Calculated properties

r2SCAN+rVV10//rev-vdW-DF2 gives dissociation of adsorbed SiH3Cl into SiH3* and Cl* on the Ru/Si-terminated (110) surface of CsCl-type RuSi at a F precoverage of 12.3 nm⁻² (periodic surface cell of 0.97 square nanometres) (remark: not checked against measurements; the surface itself rearranges; the layer rearranges into a lower form than its reference; an adsorbed state may be short-lived; it may split as it lands; the layer has a lower arrangement that the search missed; may include a further rebuilding of the surface) a reaction energy relative to isolated adsorbed species, without coadsorbate interactions of 0.06 eV. rev-vdW-DF2 on r2SCAN+rVV10 geometries gives the reaction Si-O + CH3OH → Si-OCH3 + H-O of one molecule with one Si-O bond in amorphous SiOCN with 11% H (modelled as Si40O40N18C10H14) (at one 1.68 Å bond picked for a low product, with the attacked Si bonded to 2 O, 1 N and 1 C, and the leaving O to 2 Si at an angle of 153° to the bond) (remark: the same calculation in r2SCAN+rVV10 missed its lab check on reaction energies; the glass is a bond-switching model) an energy of the product minus that of the free molecule plus the empty glass of -0.58 eV. optB88-vdW//rev-vdW-DF2 predicts that OH* → H* + O* on Al/Ru-terminated RuAl(110) (remark: not checked against measurements) has a reaction energy relative to isolated adsorbed species, without coadsorbate interactions of -0.59 eV. rev-vdW-DF2//r2SCAN+rVV10 predicts that the etch step (*Si)2(*SiH)Si(NH2) + HCl(g) → (*Si)2(*SiH)SiCl + NH3(g) (HCl replacing NH2) on slab of Si(100)-(2×1) with one NH2 and one H bonded to every dimer, NH2 lining one side of the row and H the other (lateral cell size: 1.18 nm²) (remark: not checked against measurements) has an energy of the separated products relative to the separated reactants of -0.70 eV, a reaction energy from separated reactants to adsorbed products of -0.96 eV and a desorption energy of the gas-phase product of 0.26 eV. rev-vdW-DF2 predicts that H2* dissociation to 2 H* on CH2CHCH2/Ir(211) at a coverage of 1.8 CH2CHCH2/nm² (periodic surface cell of 1.09 square nanometres) (remark: not checked against measurements; it may split as it lands) has a reaction energy relative to isolated adsorbed species, without coadsorbate interactions of -1.41 eV. r2SCAN+rVV10//rev-vdW-DF2 predicts that the Hf(NH)Cl4*-to-Hf(HCl)NCl3* step over the Hf/N-terminated HfN(100) facet (remark: this method puts whole depositions too far uphill) has a reaction energy relative to isolated adsorbed species, without coadsorbate interactions of 2.44 eV. RPBE//r2SCAN+rVV10 predicts that the etch step (*O)SiF3 + HF(g) + NH3(g) → *OH + NH3(g) + SiF4(g) (HF breaking the last Si-O back bond, with NH3 as the proton's relay; once the site has reacted with 2 HF) on α-cristobalite SiO2(101) with 4.9 ≡Si-OH per nm² (one OH per surface Si bearing it) (in-plane supercell area: 1.63 nm2) (remark: not checked against measurements) has a net reaction energy including product desorption, relative to the separated reactants of -0.47 eV, a reaction energy from the separated reactants to the adsorbed products, before desorption of -0.41 eV and an energy to desorb both gaseous products of -0.06 eV. RPBE//rev-vdW-DF2 gives SiBr2CH3* dissociation to CH3* and SiBr2* on the silicon-terminated hexagonal MoSi2(10-11) surface (remark: not checked against measurements) a reaction energy relative to isolated adsorbed species, without coadsorbate interactions of -0.22 eV. RPBE//rev-vdW-DF2 predicts that the surface reaction CH3CHCH2* → CH2CHCH2* + H* on nickel-terminated δ-Ni2Si(100) (axes b < a < c) precovered with 13.4 silicon atoms/nm² (periodic surface cell of 1.05 square nanometres) (remark: not checked against measurements; the surface itself rearranges) has a reaction energy relative to isolated adsorbed species, without coadsorbate interactions of 0.04 eV. rev-vdW-DF2//r2SCAN+rVV10 predicts that the etch step F2(g) → F (on the site's neighbour Ge) + F (on the site's own Ge), with the surface's Ge-Ge (the named bond) parted (the first reaction of F2 near the Ge-Ge chain bond of (*Ge)(*GeH)2GeF) on Ge(110), with one H on each top Ge atom (1.36 nm² cell) (remark: not checked against measurements) has an E_rxn (product minus isolated reactants) of -5.37 eV. RPBE//rev-vdW-DF2 gives the reaction CH3CH(CH3)CH3* → CH3CH(CH2)CH3* + H* on Al/Cu-terminated θ-CuAl2(101) (remark: not checked against measurements) a reaction energy relative to isolated adsorbed species, without coadsorbate interactions of 0.38 eV. optB88-vdW//rev-vdW-DF2 gives the CHCHCCH* + O* → CHCCHC* + OH* step on the (100) surface of Rh (remark: not checked against measurements) a reaction energy relative to isolated adsorbed species, without coadsorbate interactions of 0.14 eV. r2SCAN+rVV10//rev-vdW-DF2 gives the elementary step N2H4* → NH2NH* + H* on I-covered Mo(321) with 6.3 preadsorbed I atoms per nm² (periodic surface cell of 1.11 square nanometres) (remark: not checked against measurements) a reaction energy relative to isolated adsorbed species, without coadsorbate interactions of -0.91 eV. optB88-vdW//rev-vdW-DF2 gives the Co(CH2CHCH2)(CO)3* + H* → Co(CO)3* + CH3CHCH2* step on the (0001) surface of Co (remark: this method puts whole depositions too far uphill; a ligand is bound by another atom than usual) a reaction energy relative to isolated adsorbed species, without coadsorbate interactions of -0.24 eV. r2SCAN+rVV10 gives the ligand transfer F* + HBr → Br* + HF, which hands Br to a top Zr atom (originally bonded to 5 F and 3 O) on m-ZrO2(-111) fluorinated to 18.0 F per nm² (in-plane supercell area: 1.33 nm2) (remark: not checked against measurements; the ligand ends on another atom; the starting site has a lower form; the surface is metastable, as it has a lower form) an energy of the separated products relative to the most strongly bound state found of 0.82 eV. rev-vdW-DF2 gives the reaction Ni(Me-amd)2* + H* → Ni(Me-amd)* + HMe-amd* on Al-terminated Ni2Al3(10-11) (HMe-amd: N,N'-dimethylacetamidine, Me-amd: N,N'-dimethylacetamidinate) (remark: this method puts whole depositions too far uphill) a reaction energy relative to isolated adsorbed species, without coadsorbate interactions of -0.62 eV.